First-principles data

[DD-PBE0 on HSE06 geometries] monoclinic HfO2, complex formed by a Ba dopant on a Hf site and a Ba dopant on a Hf site, charge -1, spin 1/2, about C1 symmetry, nucleus: Ba with 9 O at 2.35 to 3.32 Å, part of the defect, 2.57 Å from the atom with the most spin (remark: this charge is never the stable one): quadrupole coupling constant eQV_zz/h of ¹³⁷Ba = -103 MHz, net unpaired spin inside the atomic Voronoi polyhedron = -0.003 electrons